Calculated properties

Within PBEsol, F substituting for O (F_O) in rutile-type zirconium(IV) oxide (space group P4_2/mnm) (under +1% of biaxial strain in the (001) plane, 25% F) is found to have a net spin moment of the cell of 0.950 μB and a largest spin moment on one atom of 0.460 μB. Br substituting for Cl (Br_Cl) in Cl2 Cr1 H12 I1 N4 (space group C2/m) (1 in 4) was studied in AM05, where its net spin moment of the cell equals 6 μB and its largest spin moment on one atom equals 2.466 μB. Se substituting for Cl in α-BeCl2 (space group Ibam) (12.5% Se) was studied in r2SCAN+D3(BJ), where its net spin moment of the cell equals 1 μB and its largest spin moment on one atom equals 0.535 μB. Ga substituting for Ge (6-fold site) in Ge3Si3N8 (space group Imm2) (1 in 6) was studied in r²SCAN (remark: doubtful), where its net spin moment of the cell equals 0.459 μB and its largest spin moment on one atom equals 0.079 μB. Ga substituting for Si (Ga_Si) in willemite-II trisilicon tetranitride (1 in 12) was studied in LDA, where its net spin moment of the cell equals 1 μB and its largest spin moment on one atom equals 0.107 μB. A neutral N vacancy (next to 2 Ge and 1 Si) in GeSiN2O (space group Cm) (30-atom cell) was studied in PBEsol, where its net spin moment of the cell equals 0.999 μB and its largest spin moment on one atom equals 0.185 μB. Within optB88-vdW, a neutral Ti vacancy (site 1 of 2) in ZrTi3O8 (space group C222) (36-atom cell) is found to have a net spin moment of the cell of 0.000 μB and a largest spin moment on one atom of 0.627 μB. Within PBEsol, Ag substituting for Zn (Ag_Zn) in ordered Mg0.5Zn0.5O (space group P3m1) (under +3% of biaxial strain in the (0001) plane, 1 in 9) is found to have a net spin moment of the cell of 0.999 μB and a largest spin moment on one atom of 0.358 μB. Within PBE+D3(BJ), Bi substituting for Mo in 2H-MoS2 (space group P63/mmc) (under +1% of biaxial strain in the (0001) plane, 1 in 8) (remark: doubtful) is found to have a net spin moment of the cell of 0.999 μB. Mn substituting for Li (Mn_Li) in lithium bisulfide (LiHS) (space group Pmc2_1) (25% Mn) was studied in LDA, where its net spin moment of the cell equals 4 μB and its largest spin moment on one atom equals 3.592 μB. Within PBEsol, Ga substituting for Si (site 2 of 2) in SnSi3O8 (space group C2) (1 in 6) is found to have a net spin moment of the cell of 1 μB and a largest spin moment on one atom of 0.129 μB. Within r²SCAN, a neutral As vacancy (next to 3 Al and 1 Ga) in GaAl3PAs3 (space group Pm) (32-atom cell) is found to have a net spin moment of the cell of 1 μB and a largest spin moment on one atom of 0.117 μB. B substituting for Be in NaBeAs (space group P63/mmc) (1 in 8) was studied in LDA (remark: doubtful), where its net spin moment of the cell equals 0.098 μB and its largest spin moment on one atom equals 0.028 μB. A neutral vacancy on the Ga sublattice (V_Ga) in CsGaS2-mC16 (32-atom cell) was studied in PBE (remark: doubtful), where its net spin moment of the cell equals 1 μB. Within PBEsol, N substituting for O (N_O) (6-fold site) in O6 Sn1 Sr2 Zr1 (space group I4/m) (16.7% N) is found to have a net spin moment of the cell of 1 μB and a largest spin moment on one atom of 0.499 μB. Within PBE, Sn substituting for Nb (Sn_Nb) in tetragonal lanthanum orthoniobate (1 in 4) is found to have a net spin moment of the cell of 1 μB and a largest spin moment on one atom of 0.111 μB.